compound & space group & expt. & theory & remark & result \\
\hline
Fe$_3$Co$_9$Si$_3$B & I4mm & - & GGA-PBEsol & - & intrinsic (phonon-limited) resistivity along the easy transport direction at 300 K 13.60 micro-ohm cm; mean spin polarization of the phonon-limited electrical conductivity 98 %; abs(mean current spin polarization), e–ph scattering only 98 %; maximum current spin polarization in any direction (electron–phonon scattering only) 99 % \\
CaNiCo2O6 & P63/m & - & HSE & - & calculated E$_g$ (direct) 2.95 eV \\
Sc$_5$HfTi$_2$N$_8$ & C2/m & - & r²SCAN & - & enthalpy of formation -2.11 eV/atom \\
TbPd2PtB & No. 99 & - & r²SCAN & 4f levels left out & calculated band gap 0.00 eV \\
Ba$_2$Mg$_3$CdAs$_4$ & P$\bar{4}$m2 & - & HSE06+D3 & - & enthalpy of formation -1.03 eV/atom \\
O1-NiO$_2$ & P$\bar{3}$m1 & - & AMSET without the carriers' screening of phonons (r²SCAN's bands fitted to HSE06's, with spin-orbit coupling) & - & μ$_h$ (AMSET, 600 K) 11 cm2/V·s; p-type PF_max (AMSET, 600 K) 33.4 μW/(cm K²); p-type Seebeck coefficient S (10¹⁹ cm⁻³, 600 K, AMSET) 592 μV K⁻¹; peak p-type ZT at 600 K with an assumed lattice thermal conductivity 1.18; second-best-axis μ$_p$ at 600 K computed with AMSET 10 cm2/V·s; Fröhlich scattering rate for holes in the pristine material at 600 K 42.7 per ps \\
GeSiF$_6$ & C2/c & - & HSE & - & calculated E$_g$ (direct) 7.09 eV; bandgap calculated with spin–orbit coupling (SOC) 7.05 eV \\
Ni$_3$B & R$\bar{3}$c & Ni3B (Pnma): density 8.19 g/cm³ (X-ray) & r²SCAN & - & density 7.92 g/cm³; signed distance to the hull of all other phases (positive above) 177 meV/atom; cohesive energy E$_c$ 5.10 eV/atom; density of states at the Fermi level 0.38 per eV per atom \\